Formula; Symmetry; Case; Method; Calculated band gap [eV]; experiment
copper(I) tetrathiophosphate (Cu3PS4); #31; at the r2SCAN geometry; an optimally tuned hybrid with spin-orbit coupling; 2.36; -
β-strontium carbodiimide; -; -; r²SCAN+D4; 3.57; -
thallous telluride (Tl2Te); #15; -; r²SCAN+rVV10, corrected for spin-orbit coupling; 0.45; -
β-ruthenium tetraphosphide; -; at the r2SCAN geometry; PBE0; 2.59; band gap 0.64 eV (h, triclinic, powder, 400 to 550 K, thermal gap, twice the resistivity activation energy, resistivity vs temperature)
alpha-iron tetraphosphide; -; -; HSEsol; 2.00; band gap 0.32 eV (monoclinic, 300 K, thermal gap, twice the resistivity activation energy, resistivity vs temperature)
3R-indium(II) selenide; -; -; rev-vdW-DF2; 0.16; band gap 1.25 eV (γ, single crystal, 298 K, PL peak energy, exfoliated multilayer flake about 20 nm thick, photoluminescence)
rock salt barium monotelluride; -; geometry: r2SCAN-rVV10; mBJ; 2.31; -
wurtz-stannite CZSiS; -; at the r2SCAN geometry; r²SCAN with spin-orbit coupling; 1.79; optical gap 3.25 eV (orthorhombic wurtz-stannite, optical band edge)